Simulation summary

According to HSE06, CoRh2Pt (I-4m2) (remark: doubtful: the run may have ended in a false, metastable or unconverged electronic or spin state) has a lowest zone-center optical phonon frequency (negative if imaginary) of -282.3 cm⁻¹. According to r2SCAN, Pt2Cu2AsPS4 (Cm) has a cell volume per atom of 17.0 Å3/atom. At the PBEsol level, Ag2In (C2/c) shows an electron-phonon coupling constant λ of 0.307 and a conduction-electron mean free path at 300 K of 16.85 nm. According to PBEsol, ZrSe2 (P21/m) (remark: without LO-TO splitting) has a highest optical phonon frequency at Γ of 238 cm⁻¹. According to LDA, Li2GeSiS4 (Fmm2) (remark: doubtful: it includes the strain energy of another functional's geometry) has a formation energy of -0.92 eV/atom. At the r2SCAN level, half-Heusler MgCuSb (remark: without LO-TO splitting) shows a highest optical phonon frequency at Γ of 214 cm⁻¹. At the PBEsol0 level, NH4At (Imm2) shows a computed VBM–CBM gap of 4.45 eV. At the PBEsol level, ScZrP2 (I41/amd) shows a lowest zone-center optical phonon frequency (negative if imaginary) of 127.6 cm⁻¹, a phonon-limited in-plane resistivity ρab at 300 K of 17.75 uOhm cm, a phonon resistivity ρph parallel to c at T = 300 K of 28.60 uOhm cm, an electron-phonon coupling constant λ of 0.384 and a conduction-electron mean free path at 300 K of 7.312 nm. According to r2SCAN, Rh6CuNiAl4 (I4/mmm) ((100) in-plane biaxial strain of -1.5%) has a cell parameter along the c axis of 17.44 Å, a crystal density of 9.200 g/cm^3, a mean nearest-neighbour distance of 2.511 Å, a minimum first-shell distance around Cu of 2.529 Å, a maximum first-shell Cu–neighbour separation r_max of 2.962 Å and an εzz (z normal to the (100) plane) of 1.111 %. According to mBEEF, Lu3As2S (P-3m1) has a formation energy of -1.71 eV/atom. At the TASK level, CuAl2AsSe2 (I-4m2) shows a hole conductivity effective mass (directional harmonic mean) of 0.643 mₑ. At the PBEsol level, CdSiN2 (R-3m) (lattice fixed to that of CdCN2) shows a DOS near EF (about ±0.2 eV) of 0.172 states/eV per atom and an average electron speed at the Fermi level of 3.112 10⁵ m/s. At the TASK level, TiMnRhGe (F-43m) ((001) in-plane biaxial strain of -0.8%) shows a computed minimum direct band gap of 0.457 eV. According to HSE06, B2 PdAl (Pm-3m) (+3.38% shear, axes [110] and [001]) has a lowest zone-center optical phonon frequency (negative if imaginary) of 207.7 cm⁻¹. According to r2SCAN, Sc3In3Ga2N8 (P2/m) ((010) in-plane biaxial strain of +1.2%) has a total energy per atom referenced to zero strain of 4.191 meV per atom and a mean in-plane normal stress in the tension-positive convention of 4.818 GPa. According to LAK, Ba3OS2 (P-3m1) has a hole conductivity effective mass (directional harmonic mean) of 0.756 mₑ. At the AM05 level, VNi (Pm-3m) shows a magnetic moment per atom of 0.49 μ_B/atom. According to HSE06, Sr3Bi2 (P-3m1) has a computed minimum direct band gap of 0.689 eV. According to PET-OMAD-S+D3(BJ) (machine-learned potential), Hf3ZrS8 (C2/m) has a cell volume per atom of 20.7 Å3/atom. At the PBEsol level, Sr3Mg2As4 (C2/m) shows an arithmetic mean of the Voigt and Reuss shear moduli of 29.57 GPa, a modulus of elasticity (Hill average) of 73.11 GPa, a highest zone-center phonon frequency of the computed cell of 278.8 cm⁻¹, a ν_VRH of 0.236, a polycrystalline longitudinal sound velocity of 4.428 km s⁻¹ and a S-wave velocity of the polycrystalline material of 2.602 km s⁻¹. At the SevenNet-0 (machine-learned potential) level, V3Ta2MoC6 (P4mm) shows an arithmetic mean of the Voigt and Reuss shear moduli of 58.68 GPa, a modulus of elasticity (Hill average) of 165.6 GPa, an elastic constant C11 of 394.5 GPa, an elastic constant C12 of 305.5 GPa, an elastic constant C13 of 248.2 GPa and an elastic constant C33 of 410.4 GPa. According to HSE06, GeZr2S3Se3 (P3m1) (+0.75% biaxial strain in the (10-10) plane) has a computed minimum direct band gap of 1.448 eV. According to LDA, V2TaMoSi4 (Pmm2) has a DOS near EF (about ±0.2 eV) of 0.611 states/eV per atom. According to HSE06, RaN2 (C2/c) has a lowest zone-center optical phonon frequency (negative if imaginary) of 59.49 cm⁻¹.